{"formula": "diamond(111), with one H on each top C atom, after replacing 18.3 H per nm² by F", "case": "0.88 nm² cell", "xc": "r2SCAN+rVV10", "remark": "from a provisional projection", "initial-state average ICOHP of the back bonds to C left unbroken, for surface C that gains 1 added F neighbours [eV]": -10.78, "final-state average ICOHP of the unbroken back bonds to C of surface C atoms having 1 added F neighbours [eV]": -10.77}
{"formula": "4H-SiC(000-1)–H (one H per topmost C) after F substitution at 9.2 sites per nm²", "case": "cell area 0.98 nm²", "xc": "r2SCAN+rVV10", "remark": "a rebuilt layer, which a real surface needn't reach; from a provisional projection; on the hexagonally stacked one of this polytype's two terraces; this coverage is unstable against its neighbours, or a lower structure was missed", "pre-modification mean ICOHP of the back bonds to C that survive, at surface Si that becomes bonded to 1 added F [eV]": -7.27, "back-bond strength as mean ICOHP after modification, intact Si–C bonds of surface Si bonded to 1 added F [eV]": -7.28}